PBE predicts that Pb2ZrTiO6 in Amm2 (+1% uniaxial strain along [010]) has a strain energy per atom of 0.587 meV/atom and a σ_uniaxial (tensile > 0) of 1.159 GPa.

MACE-MPA-0 (machine-learned potential) predicts that the zirconium phosphide ZrP₂ in Pnma (-1.5% uniaxial deformation along [010], cell otherwise fixed) has a strain energy per atom of 2.688 meV/atom and a σ_uniaxial (tensile > 0) of -3.579 GPa.

r2SCAN gives the tantalum niobium carbide Ta₃NbC₄ in Pm3̄m (+2.4% biaxial (001) strain at constant perpendicular cell length) (remark: doubtful: it includes the strain energy of another functional's geometry) a strain energy per atom of 33.23 meV/atom.

optB88-vdW gives trigonal Se in P3221 (-2.4% biaxial strain in the (0001) plane) a strain energy per atom of 3.420 meV/atom and an average in-plane stress (tensile positive) of -0.884 GPa.

PET-OMat-S (machine-learned potential) gives ZrGe₃O₈ in C222 (+1% biaxial (001) strain at constant perpendicular cell length) a strain energy per atom of 2.488 meV/atom and an average in-plane stress (tensile positive) of 3.345 GPa.

PBE gives wurtzite ZnTe (under uniaxial strain of -2% in the [0001] direction) a strain energy per atom of 2.625 meV/atom and a σ_uniaxial (tensile > 0) of -1.386 GPa.

MACE-MPA-0 (machine-learned potential) gives the indium gallium aluminum arsenide In₂Ga₂AlAs₅ in Cm (under uniaxial strain of +1% in the [001] direction) a strain energy per atom of 0.306 meV/atom and a σ_uniaxial (tensile > 0) of 0.398 GPa.

rev-vdW-DF2 predicts that AsCl3 in P212121 (-3% uniaxial strain along [001], other dimensions held) has a strain energy per atom of 1.702 meV/atom and a σ_uniaxial (tensile > 0) of -0.648 GPa.